{"formula": "interstitial N inside the layer in free-standing monolayer 2H-MoTe2", "xc": "DFT-HSE06", "remark": "the same atoms are lower as another defect; such sites, shapes and spins missed their lab check", "d_NN(N–Mo), q = -1 [Å]": 2.05, "Bader net charge on nitrogen in charge state -1 [e]": -1.15, "d_NN(N–Mo), q = -2 [Å]": 1.93, "Bader net charge on nitrogen in charge state -2 [e]": -1.17}
{"formula": "aqueous conversion of [WO2(C2H4O2)(OH)2(H2O)] (octahedral, singlet, ligand bound by 1 carboxyl O, protonated at carboxyl O) to [WO2(C2H3O2)(OH)(H2O)2] (octahedral, singlet, ligand bound by 1 carboxyl O)", "case": "balanced by liquid water; ligand, in any protonation state: acetate", "xc": "ωB97M-V/SMD//B3LYP-D4 with 12 explicit outer waters and a learned potential's vibrations", "remark": "not checked against measurements; unsure by about 10 kJ/mol", "change in standard Gibbs free energy at 25 °C [kJ/mol]": 14.0}
{"formula": "Y-doped monoclinic Hf₀.₅Zr₀.₅O₂ (P21/c) with Y on 6.25% of cation sites and charge-compensating vacancies on 1.56% of O sites", "case": "clamped to the polar phase's (001) plane at +1% biaxial strain, in its own lowest orientation, one quasi-random Hf15Zr15Y2O63 cell", "xc": "r2SCAN+rVV10", "remark": "not checked against measurements", "pseudocubic lattice parameter, shortest axis [Å]": 5.105, "intermediate pseudocubic lattice constant [Å]": 5.256, "longest edge of the pseudocubic cell [Å]": 5.315}
{"formula": "reaction NH* + O* → OH* + N* on Mo/Si-terminated tetragonal MoSi2(110)", "xc": "harmonic transition-state theory on optB88-vdW//rev-vdW-DF2", "remark": "the same calculation in rev-vdW-DF2 missed its lab check on barriers", "log10 of the forward rate coefficient in s⁻¹ per surface site at 200 °C, for unit coverages of the reactants": 0.7, "log10 of the forward rate coefficient in s⁻¹ per surface site at 300 °C, for unit coverages of the reactants": 2.8, "log10 of the forward rate coefficient in s⁻¹ per surface site at 400 °C, for unit coverages of the reactants": 4.2, "log10 of the backward rate constant in site⁻¹ s⁻¹ at 300 °C and unit coverages": 7.5}
{"formula": "bare Si(100), with buckled dimers (p(2×2))", "case": "C atom (bonded to 2 F, and to 2 Si of the surface) of intact adsorbed CF2, coverage 0.85 per nm²", "xc": "r2SCAN on r2SCAN+rVV10 geometries", "initial-state Bader charge of C (no core hole) [e]": 0.11, "Bader charge on C in the core-hole state, including the charge of the hole [e]": -0.20, "core-hole-induced increase in the adsorbate's Bader electron count (overestimates CT)": 0.61}
{"formula": "gas-phase reaction AsH2(iBu) → AsH + isobutane", "xc": "ωB97M-V//PBE0-D3(BJ)", "remark": "not checked against measurements", "molar enthalpy of reaction, Δ_rH_m, at 298 K [kJ/mol]": 117.7, "reaction free energy at 298 K and 1 bar [kJ/mol]": 77, "reaction free energy at 500 K and 1 bar [kJ/mol]": 49, "reaction free energy at 700 K and 1 bar [kJ/mol]": 21}
{"formula": "cubic iridium", "sg": "Fm3̄m, No. 225", "case": "oxygen hopping between interstitial positions", "xc": "PBEsol + harmonic transition-state theory on rescaled r2SCAN geometries and vibrations", "remark": "the same calculation in r2SCAN missed its lab check on diffusivities; most of the impurity would be trapped at vacancies, so a measured diffusivity would be lower", "log10 diffusivity (m²/s, T = 100 °C)": -37.8, "log10 diffusivity (m²/s, T = 400 °C)": -23.7, "log10 diffusivity (m²/s, T = 800 °C)": -17.1, "effective activation energy of diffusivity, −k_B d(ln D)/d(1/T), at 400 °C [eV]": 2.35, "log10 D_0 (D_0 in m²/s, T = 400 °C)": -6.1}
{"formula": "OH/H-terminated Ge(100)-(2×1) (one of each per dimer, all OH on the same side of the dimer row)", "case": "band of the N-C stretch of CH3 bonded to N (mixed with the skeletal bend at Hf bonded to three N and O; N-C stretch of CH2 bonded to C and N; the higher in wavenumber of 2 such; 3 modes per cell) at the reacting site after the step O-H* + Hf(NEtMe)4 → O-Hf(NEtMe)3* + HNEtMe, 1.3 nm² cell", "xc": "r2SCAN+rVV10", "remark": "the product may have lower forms", "harmonic freq. (intensity-weighted avg.) [cm⁻¹]": 1150}
{"formula": "InGaZnO₄ in the R3m structure with 11.1% Sn occupancy of the In positions (dopant density 1.4×10²¹ cm⁻³)", "case": "crystal with Ga and Zn in separate layers, periodic array of neutral dopants, at the undoped r2SCAN lattice, no spin-orbit coupling", "xc": "LAK on r2SCAN geometries", "remark": "the same calculation in HSE06 missed its lab check", "calculated doping-induced band gap change between the host-like band edges [eV]": -0.130}
{"formula": "*RuO₂ → *RuO + *O on Ru(0001) predosed with silicon to 15.7 atoms nm⁻²", "case": "1.02 nm² cell", "xc": "optB88-vdW//rev-vdW-DF2", "remark": "the same calculation in rev-vdW-DF2 missed its lab check on clean surfaces' barriers; the layer is metastable; no saddle was found on the path", "peak energy of the proposed reaction pathway with respect to the adsorbed reactant [eV]": 0.11, "energy of the highest point on the proposed reaction path with respect to the isolated adsorbed products [eV]": 0.52, "E_max(proposed path) − E(gas-phase reactant) [eV]": -6.24}
{"formula": "trigonal yttrium oxyfluoride", "case": "silicon substituting for oxygen (Si_O)", "xc": "DFT-r2SCAN", "remark": "this charge state isn't settled", "minimum Si–O interatomic distance in charge state +6 [Å]": 1.62, "Si dopant offset from the lattice site at q = +6 [Å]": 2.42, "minimum Si–O interatomic distance in charge state +2 [Å]": 1.79, "Si dopant offset from the lattice site at q = +2 [Å]": 1.74, "minimum Si–O interatomic distance in charge state +1 [Å]": 1.79, "Si dopant offset from the lattice site at q = +1 [Å]": 1.67}
{"formula": "gas-phase ion-pair formation e⁻ + GeCl(OMe) → Ge(OMe)⁺ + Cl⁻ + e⁻", "xc": "B2GP-PLYP-D3(BJ)//ωB97X-D3(BJ)", "remark": "not checked against measurements", "thermochemical onset at 0 K [eV]": 7.17}
{"formula": "amorphous In-Ga-Zn oxide (In:Ga:Zn = 4:1:1)", "case": "In atom (bonded to 4 O and 1 H; to 5 O without the defect; 2.16 Å from the defect) at an O vacancy holding two H (charge +2; as one H on metal and a hydroxyl; the missing O was bonded to 4 In; nearest metals In at 2.1 Å, In at 2.2 Å, In at 2.3 Å, In at 2.7 Å and In at 3.6 Å)", "xc": "DFT-r2SCAN", "remark": "not checked against measurements; a learned potential made the glass; includes a lasting rearrangement of the glass; without the cell's charged background, about 0.2 eV higher per unit of positive charge; with the core hole its sign may differ", "In 1s BE shift (initial state only) vs. mean In BE of the defect-free film [eV]": 0.36, "In 1s binding energy shift in the initial-state approximation, relative to the same atom without the defect [eV]": 0.30}
{"formula": "gas-phase dissociative electron attachment e⁻ + ZrMeCl → ZrCl + CH3⁻", "xc": "PBE0-D3(BJ)//ωB97X-D3(BJ)", "remark": "not checked against measurements; a ground state's spin is unsure", "thermochemical onset at 0 K [eV]": 3.11}
{"formula": "cubic CLu₃Sn", "sg": "Pm3̄m, No. 221", "case": "r2SCAN structure", "xc": "DFT-r2SCAN", "ρ₀λ product (constant mean free path approximation) [×10⁻¹⁶ Ω m²]": 20.6}
{"formula": "cubic zirconium nitride", "sg": "Fm3̄m, No. 225", "case": "H randomly substituted for N, 5.8 per 100 lattice sites, or 12% of the N sites", "xc": "DFT-PBEsol", "typical nearest-neighbor distance d(H–H) [Å]": 3.24, "typical nearest-neighbor distance from H to N [Å]": 3.20, "typical nearest-neighbor distance from H to Zr [Å]": 2.26, "typical nearest-neighbor distance d(N–N) [Å]": 3.20, "typical nearest-neighbor distance from N to Zr [Å]": 2.25, "typical nearest-neighbor distance d(Zr–Zr) [Å]": 3.17}
{"formula": "surface-bound CH₃C on the (110) facet of tungsten", "case": "1.14 nm² cell", "xc": "rev-vdW-DF2", "electron work function at a surface coverage of 0.9 nm⁻² [eV]": 4.79, "average net Bader charge on each adsorbate at 0.9 nm^-2 [e]": -0.93, "electron work function at a surface coverage of 3.5 nm⁻² [eV]": 4.29, "average net Bader charge on each adsorbate at 3.5 nm^-2 [e]": -0.97, "electron work function at a surface coverage of 5.3 nm⁻² [eV]": 4.11, "average net Bader charge on each adsorbate at 5.3 nm^-2 [e]": -0.93}
{"formula": "SiH₃(ads) → SiH₂(ads) + H(ads) on NiSi(010) (Ni/Si termination, b < a < c)", "xc": "harmonic transition-state theory on optB88-vdW//rev-vdW-DF2", "remark": "the same calculation in rev-vdW-DF2 missed its lab check on barriers", "log10 of the backward rate constant in site⁻¹ s⁻¹ at 300 °C and unit coverages": 3.2}
{"formula": "InGaZnO₄ in the amorphous phase", "case": "In atom (neighbours O at 2.04, 2.06, 2.06 and 2.09 Å; nearest metal In at 2.97 Å; 2.52 Å from the defect) at an O vacancy (charge +2; the missing O was bonded to 2 In and 1 Ga; nearest metals Ga at 2.1 Å, In at 2.5 Å, In at 2.5 Å, Ga at 2.6 Å and Ga at 3.3 Å)", "xc": "DFT-r2SCAN", "remark": "not checked against measurements; a learned potential made the glass; without the cell's charged background, about 0.2 eV higher per unit of positive charge; with the core hole its sign may differ", "In 1s BE shift (initial state only) vs. mean In BE of the defect-free film [eV]": 0.31, "In 1s binding energy shift in the initial-state approximation, relative to the same atom without the defect [eV]": 0.54}
{"formula": "the aqueous cleavage of the Si-Br bond of SiH3-Br by OH⁻", "case": "3 further explicit waters, etchant at 1 mol/L, direct path with no adduct", "xc": "ωB97M-V/SMD//B3LYP-D4", "remark": "this method missed its lab check; rough, as its top isn't a saddle", "ΔG‡ at 25 °C (maximum rise in G from the reactants or any prior minimum) [kJ/mol]": 29.8, "base-10 logarithm of the per-bond Eyring rate in s⁻¹ at 25 °C and an etchant concentration of 1 mol L⁻¹": 7.6}
{"formula": "reaction 1/2 [Cu(iPr-amd)]2(g) + 3 AlH3(N(CH3)3)(g) → CuAl2(s) + AlH2(iPr-amd)(g) + 3 N(CH3)3(g) + 7/2 H2(g)", "case": "iPr-amd: N,N'-diisopropylacetamidinate", "xc": "optB88-vdW//rev-vdW-DF2", "remark": "this method missed its lab check, putting depositions too far uphill", "electronic reaction energy ΔE_r [eV]": -1.12, "free energy change of the reaction at 200 °C, 1 bar of each gas [eV]": -3.78, "free energy change of the reaction at 300 °C, 1 bar of each gas [eV]": -4.29, "free energy change of the reaction at 400 °C, 1 bar of each gas [eV]": -4.81}
{"formula": "otherwise unpassivated In₀.₂₅Ga₀.₇₅N(101̄0) surface", "case": "reaction CH3* + H* → CH4(g) (recombinative desorption) at two bonded surface atoms (Ga-CH3 and N-H), 1.39 nm² cell", "xc": "transition-state theory on HSE06-D3(BJ)//r2SCAN+rVV10", "remark": "r2SCAN+rVV10 missed its lab check on barriers; one random arrangement of the alloy", "base-10 logarithm of the barrier-crossing rate constant in s⁻¹ at 700 °C": 1.1, "base-10 logarithm of the barrier-crossing rate constant in s⁻¹ at 900 °C": 3.1, "base-10 logarithm of the barrier-crossing rate constant in s⁻¹ at 1100 °C": 4.6}
{"formula": "amorphous SiO₂ with 4.1 OH/nm²", "case": "reaction OH* + Si(nBu)(OH)3 → C4H11O3Si* + H2O (Si(nBu)(OH)3 = butyltrihydroxysilane), 1.45 nm² cell", "xc": "r2SCAN+rVV10", "remark": "one patch of a glass that a learned potential made; the reference surface relaxed to a lower form; the slab has a lower form", "Bader charge on the reacting Si atom in the transition state [e]": 3.35}
{"formula": "TiCp2Cl2 adsorbed on bare Cu(111)", "case": "coverage 1.14 per nm², intact", "xc": "vdW-DF2", "remark": "the same calculation in r2SCAN+rVV10 missed its lab check", "adsorption energy, negative when adsorption is favourable [eV]": -0.78}